According to HSE06-D3(BJ)//r2SCAN+rVV10 with a CCSD(T) cluster correction, the etch step (*N)3Si(NH2) + HF(g) → (*N)3SiF + NH3(g) (HF replacing NH2, with a neighbouring group of the surface as the proton's relay) on amorphous Si₃N₄ surface terminated with 4.3 NH₂ and 4.3 NH per nm² (initial d(Si-N) = 1.72, 1.75, 1.77, 1.77 Å at the reacting Si, 1.72 Å bond broken, cell area 1.16 nm²) (remark: not checked against measurements; its edge-sharing tetrahedra may be unusually reactive; one patch of a glass that a learned potential made; one site of one small amorphous model; the surface is metastable, as it has a lower form) has a ΔE_rxn with reactants and products at infinite separation of -1.00 eV, a ΔE_rxn from isolated reactants to adsorbed products (before desorption) of -1.21 eV and a desorption energy of the gas-phase product of 0.22 eV.
At the r2SCAN+rVV10 level, (001)-oriented tetragonal P4mm PbTiO₃ sandwiched between SrO-terminated SrRuO₃(001) (bottom) and Ir(001) (top), with the electrodes shorted (17 cation layers ending in TiO₂, cubic perovskite SrRuO₃ and fcc Ir coherently strained to the film, ideal abrupt interfaces, single-domain, P ↓, layers numbered downward from the top) (remark: not checked against measurements) shows a Bader charge averaged over the cations in cation plane 1 of 2.21 e, a Bader charge averaged over the cations in cation plane 2 of 1.44 e, a Bader charge averaged over the cations in cation plane 3 of 2.30 e, a Bader charge averaged over the cations in cation plane 4 of 1.43 e, a Bader charge averaged over the cations in cation plane 5 of 2.30 e and a Bader charge averaged over the cations in cation plane 6 of 1.43 e.
At the r2SCAN+rVV10 level, layered hexagonal ZnO with Sn donors on 4.17% of the cation sublattice and compensating metal-site vacancies on 4.17% of it, flat layers imposed (relaxed lattice parameters and positions (zero stress), one Zn₄₄Sn₂O₄₈ SQS, no configurational averaging) (remark: the same calculation in HSE06 missed its lab check) shows a calculated energy band gap (counting any defect levels) of 1.2 eV.
At the LAK on r2SCAN geometries level, an In atom (bonded to 6 O; 3.36 Å from the defect) at interstitial H (charge -1; as H on metal; nearest metals In at 1.8 Å, Ga at 1.9 Å, Ga at 2.6 Å, In at 2.7 Å and Ga at 3.2 Å) in amorphous indium-gallium oxide (1:2 In:Ga) (remark: such values missed their lab check, which had only other elements; a learned potential made the glass; usually not the lowest form at this charge) shows a ¹¹⁵In nuclear quadrupole coupling constant (C_Q) of -235 MHz.
At the HSE06 on r2SCAN geometries level, an H atom (of a hydroxyl; nearest O at 0.966 and 2.50 Å; its O has Zn at 2.05 Å (which has 5 O), In at 2.17 Å (6 O), Zn at 2.38 Å (5 O)) at interstitial H (charge -1; as a hydroxyl; nearest metals Zn at 2.5 Å, In at 2.8 Å, Zn at 2.9 Å, Zn at 3.1 Å and In at 3.1 Å) in amorphous In-Zn oxide (In:Zn = 1:2) (remark: such values missed their lab check, which had only other elements; a learned potential made the glass; it may ionize in a larger cell; metals trap two of the electrons, and in HSE06 such forms are almost never as stable as charge +1) shows a nuclear quadrupole coupling constant C_Q of ²H of 0.304 MHz and a η (EFG) of 0.02.
According to LAK ΔSCF on r2SCAN geometries, the nearest metal to an H on metal at interstitial H (charge -1) in amorphous In-Ga-Zn-O (In:Ga:Zn = 2:1:3) (remark: not checked against measurements; a learned potential made the glass; without the cell's charged background, about 0.2 eV higher per unit of positive charge; some sites include a lasting rearrangement of the glass; most sites probably have a lower form) has a Ga 2p BE shift vs. the defect-free film's Ga mean (average of 5 Ga sites) of -0.19 eV, a lowest Ga 2p binding energy shift among 5 Ga sites with respect to the Ga average in the defect-free film of -0.41 eV, an E_b(Ga 2p, highest of 5 Ga sites) − E_b(Ga 2p, defect-free film mean) of 0.25 eV, an In 3d BE shift vs. the defect-free film's In mean (average of 6 In sites) of -0.16 eV, a lowest In 3d binding energy shift among 6 In sites with respect to the In average in the defect-free film of -0.35 eV and an E_b(In 3d, highest of 6 In sites) − E_b(In 3d, defect-free film mean) of 0.00 eV.
According to PBEsol ΔSCF on r2SCAN+rVV10 geometries, a C atom (bonded to 2 H, N and C) of intact adsorbed HNEtMe on bare Ru(0001) (coverage 0.99 per nm²) (remark: not checked against measurements) has a core-level C 1s binding-energy shift (relative to C bonded to 2 H, N and C in gaseous HNEtMe, after adding the adsorbate-free surface's work function) of -0.54 eV.
At the r2SCAN on HSE06 geometries level, the N-Mg pair (N(C)–Mg(Si)) in 4H-SiC (P6₃mc) (4H polytype, charge 0, spin 1/2, on the hexagonal site of C and the quasi-cubic site of Si, about C1 symmetry, nucleus: N with 3 Si at 1.82 to 1.83 Å and 1 Mg at 2.07 Å, part of the defect, 3.48 Å from the atom with the most spin) (remark: in a test radical the isotropic part was over 25% off the all-electron value) shows a ¹⁴N Fermi contact hyperfine constant of 0.35 MHz and a ¹⁴N anisotropic hyperfine constant b (A∥ = a + 2b) of 0.55 MHz.